DFT results

Calculations on the (110) surface of VPdAu in I4mm (3.9 Å film) with DFT-LDA (remark: doubtful: it includes the strain energy of another functional's geometry) yield a surface energy of 2.33 J/m2. With PET-OMat-S (machine-learned potential), we obtain for the (10-10) surface of AgCuNiSn in #166 (3.8 Å film) a surface energy of 1.00 J/m2. With DFT (PBEsol), we obtain for the (1 0 0) surface of ZrNiGe in #129 (13.3 Å film) a surface energy of 2.29 J/m2. With r2SCAN meta-GGA, we obtain for the (0 1 0) surface of Pt₄CuSn in #12 (9.4 Å film) a surface energy of 1.89 J/m2. With WC, we obtain for the (0 1 0) surface of ScBiSe₃ in #11 (3.9 Å film) (remark: doubtful: it includes the strain energy of another functional's geometry) a surface energy of 0.41 J/m2. Calculations on the (10-11) surface of WRh3 in P63/mmc (6.4 Å film) with DFT (PBEsol) yield a surface energy of 3.26 J/m2. With DFT (PBEsol), we obtain for the (0 1 0) surface of La₃Au₂Si₄ in #12 (8.5 Å film) a surface energy of 1.33 J/m2. With r2SCAN meta-GGA, we obtain for the (10-10) surface of Sc₃AgAl₃Ge₂ in #189 (5.8 Å film) a surface energy of 1.22 J/m2.